Formula & Symmetry & Case & Functional & Remark & Result \\
\hline
Ca$_2$HfO$_4$ & #55 & (100)-oriented surface, film thickness 8.5 Å & r²SCAN+SOC & - & calculated E$_g$ 2.7 eV \\
Sr$_2$PdIn$_2$ & #12 & (010)-oriented surface, film thickness 8.8 Å & r²SCAN+SOC & doubtful: it includes the strain energy of another functional's geometry & specific surface energy 0.7 J/m² \\
Hf$_6$ZrTi$_2$ & #191 & (11-20)-oriented surface, film thickness 9.7 Å & optB88-vdW & - & DOS near E$_F$ (about ±0.2 eV) 1.422 states/eV per atom \\
HfMoSi$_4$ & #123 & neutral Mo vacancy, 24-site supercell & rev-vdW-DF2 & - & DOS near E$_F$ (about ±0.4 eV) 0.395 states/eV per atom \\